formula  symmetry  system  method  remark  result
ZrTiW2Si8  No. 21  neutral point defect Ti_Si (next to 5 Si, 1 Ti, 3 W and 1 Zr), supercell size: 24 atoms  DFT (r2SCAN)  -  mean outward shift of the defect site's first shell of neighbours 0.020 Å; largest shift of a host atom 0.103 Å
Pd3TeS2  No. 155  -  DFT (r2SCAN)  -  volume 18 Å³/atom
Fr2NaAlCl6  Fm-3m  Pb substituting for Na, 1 in 4  DFT (LDA)  doubtful: it includes the strain energy of another functional's geometry  substitution energy 4.0 eV
Al5P3As2 (100)  No. 5  13.2 Å thick film  hybrid DFT (HSE06)  -  electron affinity 4.6 eV
MgCd2SSe2  P3m1  -  hybrid DFT (HSE06)  -  calculated smallest direct gap 1.791 eV; hole mass (harmonic mean over directions) 0.543 m_e
InAlSb2  No. 8  -  DFT-PBEsol  -  energy of formation 0.0 eV/atom
Ga2Al2NP3  R3m  neutral P vacancy (next to 3 Al and 1 Ga), 32-atom cell, from the pure elements  SevenNet-l3i5 (machine-learned potential)  -  defect formation energy 3.2 eV
HgGeSe  No. 31  -  PET-OMat-S (machine-learned potential)  doubtful: it relaxed to a cell whose proportions differ from the given one's by over 8%  volume 29 Å³/atom
Sc3Pt2Au  No. 123  neutral point defect Au_Sc (8-fold site), supercell size: 24 atoms  r2SCAN+SOC  -  density of states within about 0.4 eV of the Fermi level 0.502 states/eV per atom
MnFeAl2  Fm-3m  (110) surface, 4.1 Å film  DFT (LDA)  -  net moment 1.2 μB/atom
La2Pd4NiSb3  No. 115  neutral point defect V_La, 30-atom supercell, referenced to the pure elements  r2SCAN-L  doubtful: it includes the strain energy of another functional's geometry  defect formation energy 4.1 eV
CsKZnSn (010)  No. 40  12.3 Å thick film  hybrid DFT (HSE06)  doubtful: it includes the strain energy of another functional's geometry  surface energy 0.4 J/m2